First-principles data

Compound; Space group; System; measured; Method; Calculated direct band gap [eV]
PbSe; Cmcm; isolated sheet, N = 2 layers; bulk PbSe (rocksalt, Fm-3m): smallest direct gap = 0.29 eV (300 K, direct); HSE06@PBE; 1.572